Formula & System & Functional & Remark & Quadrupole coupling eQVzz/h of ⁹⁹Tc [MHz] \\
\hline
rutile germania & Tc-on-Ge substitution, charge +1, spin 1, about C2h symmetry, nucleus: Tc with 6 O at 1.91 to 1.94 Å, part of the defect and with the most spin & PBEsol on HSE06 geometries & not checked against measurements; the ground state is unsure & 51.9 \\
m-hafnia & Tc-on-Hf substitution, charge +2, spin 1/2, about C1 symmetry, nucleus: Tc with 7 O at 1.82 to 2.27 Å, part of the defect and with the most spin & r²SCAN on HSE06 geometries & not checked against measurements & 59.2 \\